Compound & Space group & Case & Functional & Remark & Result \\
\hline
Sr₂LaNbO₆ & C2/m & - & DFT (r2SCAN) & - & crystallographic density D_x 5.502 g/cm3; average nearest-neighbor distance ⟨d_NN⟩ 2.142 Å; lattice parameter a 10.20 Å; lattice constant b 5.969 Å; unit-cell parameter c 6.018 Å; β angle of the conventional unit cell 124.0 deg \\
Zn3InO4 & I-42m & - & DFT (r2SCAN) & - & crystallographic density D_x 5.969 g/cm3; average nearest-neighbor distance ⟨d_NN⟩ 2.022 Å; lattice parameter a 4.711 Å; unit-cell parameter c 9.402 Å; mean In-site bond distance (CN = 4) 2.136 Å \\
La2GaCoO6 & R-3 & - & hybrid DFT (HSE06) & - & crystallographic density D_x 7.409 g/cm3; average nearest-neighbor distance ⟨d_NN⟩ 2.021 Å; lattice parameter a 5.452 Å; unit-cell parameter c 13.12 Å; mean Co-site bond distance (CN = 6) 1.914 Å \\
MnIrO₃ & R3̄ & - & DFT (r2SCAN) & not the ground state & crystallographic density D_x 9.079 g/cm3; average nearest-neighbor distance ⟨d_NN⟩ 2.017 Å; lattice parameter a 5.209 Å; unit-cell parameter c 13.78 Å; mean Ir-site bond distance (CN = 6) 2.038 Å \\
Rb₃CrO₃F₃ & R3 & - & hybrid DFT (HSE06) & - & crystallographic density D_x 3.751 g/cm3; average nearest-neighbor distance ⟨d_NN⟩ 2.097 Å; lattice parameter a 6.410 Å; unit-cell parameter c 15.43 Å; mean Cr-site bond distance (CN = 3) 1.611 Å \\
MgYAuGa & F4̄3m & +2% uniaxial deformation along [110] & DFT (r2SCAN) & - & crystallographic density D_x 7.692 g/cm3; average nearest-neighbor distance ⟨d_NN⟩ 2.956 Å; distance from yttrium to the closest atom in its first coordination shell 2.974 Å; longest Y bond length in the first coordination shell 3.000 Å; mean transverse strain ε_trans -0.599 % \\
CdZn₄S₄Te & R3m & - & DFT (r2SCAN) & - & crystallographic density D_x 4.664 g/cm3; average nearest-neighbor distance ⟨d_NN⟩ 2.382 Å; lattice parameter a 3.979 Å; unit-cell parameter c 49.07 Å; mean Cd-site bond distance (CN = 4) 2.511 Å \\
Tl₂In₃Cl₂Br₃ & Cm & - & DFT (r2SCAN) & - & crystallographic density D_x 5.038 g/cm3; average nearest-neighbor distance ⟨d_NN⟩ 3.227 Å; lattice parameter a 15.38 Å; lattice constant b 4.655 Å; unit-cell parameter c 11.22 Å; β angle of the conventional unit cell 119.1 deg \\